First-principles data

1. non-crystalline In–Ga–Zn oxide with [In]:[Ga]:[Zn] = 2:3:1, O atom (bonded to 1 In and 2 Ga; to 1 In and 3 Ga without the defect; 2.50 Å from the defect) at interstitial H (charge -1; as H on metal; nearest metals Ga at 1.5 Å, Ga at 1.9 Å, Ga at 3.1 Å, Ga at 3.6 Å and In at 3.8 Å): LAK on r2SCAN geometries (remark: such values missed their lab check; a learned potential made the glass; usually not the lowest form at this charge; includes a lasting rearrangement of the glass) ¹⁷O quadrupolar coupling constant C_Q 2.44 MHz
2. MoSi$_2$(10$\bar{1}$1) surface reaction SiI$_2$N(CH$_3$)$_2$* → SiIN(CH$_3$)$_2$* + I* (hexagonal crystal structure, Si-terminated slab): rev-vdW-DF2 d$_{TS}$(Si-I), breaking bond 3.07 Å, imaginary frequency of the transition state (magnitude, rigid slab) 48 cm-1, net Bader charge of the adsorbate at the transition state -0.52 e, ZPE correction to the forward barrier -0.01 eV
3. hexagonal wurtzite AlN having Mg on 6.25% of its cation sites and compensating vacancies on 2.08% of its N sites, stress-free, Al$_{45}$Mg$_3$N$_{47}$ SQS supercell, one configuration: r2SCAN+rVV10 ECN of Al 3.9, average bond distance of Al to its bonded neighbors 1.887 Å, ECN of Mg 3.6, average bond distance of Mg to its bonded neighbors 2.015 Å, ECN of N 4.0, average bond distance of N to its bonded neighbors 1.892 Å
4. hydroxylated (0001) surface of wurtzite-type ZnO, bearing 5.6 bridging OH groups per square nanometre, reaction O-H* + InEt3 → O-InEt2* + C2H6 (first ligand exchange), A = 1.08 nm² per surface cell: rev-vdW-DF2//r2SCAN+rVV10 (remark: r2SCAN+rVV10 missed its lab check on barriers; the polar slab has an unscreened field) activation energy from an intermediate 0.80 eV, relative energy of the transition state (zero = separated reactants) -1.07 eV, reverse activation energy from the adsorbed products 1.15 eV
5. uncovered (111) face of iridium, O atom (in C4MoO4; bonded to C; O-C 1.17 Å; one of 2 alike) of reacted Mo(CO)6 (split into C4MoO4 (on Ir) and 2 × CO (on Ir)), surface coverage 0.98 nm⁻²: r2SCAN on r2SCAN+rVV10 geometries (remark: other products may be lower) ground-state q$_{Bader}$(O) -1.14 e, q$_{Bader}$(O) with the core hole (hole charge included) -0.74 e, adsorbate's uptake of Bader electrons in response to core ionisation (overstates the charge transfer) 0.85, initial-state ΔBE(O 1s) range across like atoms (max − min) 0.32 eV
6. (0001) face of AlN with three quarters of its outermost aluminum atoms bound to OH and the remainder to H$_2$O, Cl atom (no bond to the surface; accepting 3 H bonds from O) of reacted HfCl4 (split into Cl3Hf (on O) and Cl (with no bond to the surface)), surface coverage 1.00 nm⁻²: r2SCAN ΔSCF on r2SCAN+rVV10 geometries (remark: not checked against measurements; the slab has an unscreened polarization field; the surface is metastable, as it has a lower form; other products may be lower) Cl 2p3/2 core-electron binding energy shift (ΔCEBE) relative to Cl bound to Hf in an isolated HfCl$_4$ molecule -3.99 eV, Cl 2p3/2 BE shift, initial-state part (reference: Cl bonded to Hf in gas-phase HfCl$_4$) -2.99 eV, Cl 2p3/2 core-level shift minus its initial-state part, relative to Cl bonded to Hf in gas-phase HfCl$_4$ -1.00 eV
7. an isolated pair of neutral Ca and Pt atoms, lowest electronic state found, relative to the separate atoms: scalar-relativistic r2SCAN (remark: not checked against measurements; lacks spin-orbit coupling, which matters here) V(r = 1 Å) 143.6 eV, V(r = 1.1 Å) 88.81 eV, V(r = 1.2 Å) 54.60 eV, V(r = 1.3 Å) 32.80 eV, V(r = 1.4 Å) 18.86 eV, V(r = 1.5 Å) 9.993 eV
8. the aqueous equilibrium [Zr(OH)4(H2O)2] + C2H4O2 ⇌ [Zr(C2H3O2)(OH)3(H2O)2] + H2O, ligand, in any protonation state: acetate: r2SCAN-D4/SMD//B3LYP-D4 with no outer waters (remark: not checked against measurements, and ωB97M-V/SMD's mean absolute error on binding constants is 8.1 log units) log K$_{eq}$ at 25 °C 5.4
9. gas-phase reaction BMe2(SiMe3) → BMe2 + SiMe3: a collision-limit estimate on r2SCAN-D4//PBE0-D3(BJ) (remark: not checked against measurements) upper limit of log10 k∞ (k∞ in s⁻¹) at 200 °C -16.6, upper limit of log10 k∞ (k∞ in s⁻¹) at 300 °C -10.5, upper limit of log10 k∞ (k∞ in s⁻¹) at 400 °C -6.1
10. tricarbonyl(2,3-dimethylbutadiene)ruthenium adsorbed on bare θ-TaN(0001), ending in Ta, adsorbed as the whole molecule, 1.12 per square nanometre: r2SCAN+rVV10 (remark: the surface is metastable, as it has a lower form) shortest bond length between an C atom of the adsorbate and an Ta atom of the surface 2.14 Å, shortest bond length between an O atom of the adsorbate and an Ta atom of the surface 2.14 Å, maximum adsorption-induced C–O bond length change 0.312 Å, maximum adsorption-induced Ru–C bond length change 0.178 Å
11. gas-phase TaCl$_4$⁺ production via e⁻ + TaCl$_4$(OSiH$_3$) → TaCl$_4$⁺ + SiH$_3$O + 2e⁻: r2SCAN-D4//ωB97X-D3(BJ) (remark: not checked against measurements) thermochemical threshold at 0 K 11.69 eV
12. fluorine-passivated α-Al$_2$O$_3$(0001) with 15.3 fluorine atoms per nm², reaction AlI2* + F* + SiI4(g) → AlI3* + SiFI3(g) at a top Al atom (originally bonded to 3 O and 3 F), surface area of 1.37 nm² per cell: rev-vdW-DF2//r2SCAN+rVV10 (remark: not checked against measurements) ΔE$_{rxn}$ for the ligand-uptake step 0.37 eV